## aqueous species FeF3(H2O)2⁻, trigonal bipyramidal, quintet
B3LYP-D4/C-PCM with no outer waters results
highest harmonic wavenumber: 3838 cm-1

## aqueous species CrCl4(H2O)2⁻, octahedral, spin multiplicity 4
B3LYP-D4/C-PCM with no outer waters results
highest harmonic wavenumber: 3801 cm-1

## aqueous [Cr(C6H5N3)(OH)(H2O)4]²⁺, octahedral, quartet, ligand bound by 1 ring N, protonated at ring N; ligand, in any protonation state: benzotriazole
B3LYP-D4/C-PCM with no outer waters results
highest harmonic wavenumber: 3802 cm-1

## aqueous-phase C8H5O4⁻, singlet, protonated at carboxyl O; ligand, in any protonation state: phthalate
B3LYP-D4/C-PCM with no outer waters results
highest harmonic wavenumber: 3701 cm-1

## aqueous [ReO3(HO2)(H2O2)(H2O)], distorted octahedral, singlet, ligand bound by 1 O and 1 OH, protonated at O ×2 and coordinated O; ligand, in any protonation state: peroxide
B3LYP-D4/C-PCM with no outer waters results
highest harmonic wavenumber: 3801 cm-1

## C2H4O2(aq), singlet, protonated at carboxyl O; ligand, in any protonation state: acetate
B3LYP-D4/C-PCM with no outer waters results
highest harmonic wavenumber: 3699 cm-1

## [Zr(C2H4NO2)(OH)3(H2O)] species in an aqueous medium, distorted octahedral, singlet, ligand bound by 1 O on N and 1 carbonyl O, protonated at amide N; ligand, in any protonation state: acetohydroxamate
B3LYP-D4/C-PCM with no outer waters results
highest harmonic wavenumber: 3846 cm-1

## aqueous [Cu(C4H4NO2)(H2O)4]⁺ ion, square pyramidal, doublet, ligand bound by 1 amide N; ligand, in any protonation state: succinimidate
B3LYP-D4/C-PCM with no outer waters results
highest harmonic wavenumber: 3837 cm-1

## [MoO3(C6H4NO2)(OH)]²⁻ dianion in the aqueous phase, distorted octahedral, singlet, ligand bound by 1 carboxyl O and 1 ring N; ligand, in any protonation state: picolinate
B3LYP-D4/C-PCM with no outer waters results
highest harmonic wavenumber: 3824 cm-1

## aqueous [Fe(C2O4)(OH)(H2O)3], octahedral, sextet, ligand bound by 2 carboxyl O; ligand, in any protonation state: oxalate
B3LYP-D4/C-PCM with no outer waters results
highest harmonic wavenumber: 3816 cm-1

## aqueous species Ni(SO4)(OH)(H2O)4⁻, octahedral, triplet, ligand bound by 1 sulfuryl O; ligand, in any protonation state: sulfate
B3LYP-D4/C-PCM with no outer waters results
highest harmonic wavenumber: 3830 cm-1

## [Ga(C2H4N4)(OH)(H2O)4]2+ cation in aqueous media, octahedral, singlet, ligand bound by 1 ring N, protonated at ring N; ligand, in any protonation state: 3-amino-1,2,4-triazole
B3LYP-D4/C-PCM with no outer waters results
highest harmonic wavenumber: 3822 cm-1

## aqueous [Cd(C2H2N3)(H2O)5]⁺ ion, octahedral, singlet, ligand bound by 1 ring N; ligand, in any protonation state: 1,2,4-triazole
B3LYP-D4/C-PCM with no outer waters results
highest harmonic wavenumber: 3830 cm-1

## [Mn(C2H6O7P2)(H2O)4] species in an aqueous medium, octahedral, sextet, ligand bound by 2 phosphoryl O, protonated at alcohol O and phosphoryl O ×2; ligand, in any protonation state: 1-hydroxyethane-1,1-diphosphonate
B3LYP-D4/C-PCM with no outer waters results
highest harmonic wavenumber: 3830 cm-1

## [MoO2F3(OH)]²⁻ dianion in the aqueous phase, geometry: distorted octahedral, multiplicity: 1
B3LYP-D4/C-PCM with no outer waters results
highest harmonic wavenumber: 3782 cm-1